Calculated properties

Q: What does rev-vdW-DF2 give for atomic H adsorbed on Al-terminated RuAl(100) precovered with 1.9 dmbd per nm² (1.61 nm² cell, dmbd: 2,3-dimethylbutadiene) (remark: this method missed its lab check on clean surfaces)?
A: The formation energy (against H2(g)) is -0.29 eV.

Task: estimate the harmonic transition-state theory on RPBE//rev-vdW-DF2 result for CH3C* + O* → CH2C* + OH* on Ir(100).
Answer: log10 of the forward rate constant in s⁻¹ (200 °C, per site at unit coverages) 2.5, log10 of the forward rate constant in s⁻¹ (300 °C, per site at unit coverages) 4.1, log10 of the forward rate constant in s⁻¹ (400 °C, per site at unit coverages) 5.3 and log10 of the backward rate constant in s⁻¹ (300 °C, per site at unit coverages) 6.5